Computed values

Within MACE-MPA-0 (machine-learned potential), TiSnS4 (space group Imma) is found to have a lowest zone-center optical phonon frequency (negative if imaginary) of -54.64 1/cm. HfZrTi2N4 (space group Pmmm) was studied in DFT-r2SCAN (remark: without LO-TO splitting), where its highest-frequency Γ mode without LO–TO splitting equals 617 1/cm. Within DFT-PBE, CuCr₂O₄ (space group Fd3̄m) (remark: doubtful: it includes the strain energy of another functional's geometry) is found to have an E_f of -1.62 eV atom⁻¹. As measured, CuCr2O4 (I41/amd) has a formation enthalpy of -1293 kJ/mol (298 K). Within PBEsol+U, a nanosheet of CrSBr is found to have an ionisation energy of 6.42 eV. Pb₃SeO₆ (space group Cmcm) was studied in DFT-r2SCAN, where its conduction-band effective mass equals 0.57 mₑ. In₂O₃ (space group Pnma) was studied in DFT-PBEsol, where its computed minimum direct band gap equals 0.371 eV. Experiment gives In2O3 (cubic, Ia-3) a band gap of 2.8 eV (direct). Al₄SbAs₂P (space group P4̄2m) was studied in DFT-PBE, where its conduction-band effective mass equals 0.17 mₑ. WSO₆ (space group P4/mmm) was studied in SCAN (remark: doubtful: it includes the strain energy of another functional's geometry), where its E_f equals -0.98 eV atom⁻¹. Within DFT-PBE, SbAl₂PAs₂ (space group Cm) is found to have a ⟨d_NN⟩ (Sb site, 4-fold coordination) of 2.772 angstrom. Within LAK, a nanosheet of BiSbTe₃ is found to have a computed bandgap energy of 1.02 eV. Within DFT-PBEsol, TaTi2CoSi4 (space group Pmmm) is found to have an atomic volume of 13.6 A^3/atom. Within DFT-PBEsol, La3YO6 (space group Cm) is found to have an atomic volume of 15.3 A^3/atom. Within DFT-r2SCAN, CsCl-type CsAu (space group Pm3̄m) is found to have a cell length a of 4.281 angstrom, a crystallographic density D_x of 6.982 g/cc, a mean NN distance of 3.707 angstrom, a shortest Au nearest-neighbour distance of 3.707 angstrom and a longest center-to-vertex distance in the Au coordination polyhedron of 3.707 angstrom. In experiments on it, a = 4.262 Å (CsCl type) and the density is 7.065 g/cm³ (CsCl type). CaB₆ (space group Pm3̄m) (ε_biax = +1.6% in the (110) plane) was studied in PBE+D4 (remark: doubtful: it includes the strain energy of another functional's geometry), where its elastic strain energy equals 7.940 meV per atom. La₂PtAuAl₆ (space group Cm) (pressure: 2 GPa) was studied in DFT-PBEsol, where its atomic volume equals 19.9 A^3/atom. SrCaSn₂O₆ (space group Pmma) (ordering with Pmma symmetry, 33% of pairs unlike) was studied in rigid-ion Morse (force field), where its atomic volume equals 12.9 A^3/atom.